Computed values

zirconium disilicide (Cmcm), Va_{Zr}–N_{i} pair; PBEsol (remark: not checked against measurements); ΔE_f relative to the most stable N site (Zr-rich limit set by E_f = 0 for a native defect): 3.10 eV; ΔE_f relative to the most stable N site (Si-rich limit set by E_f = 0 for a native defect): 0.00 eV; relative formation energy of N (most stable site = 0) at chemical potentials midway between the two limits: 0.49 eV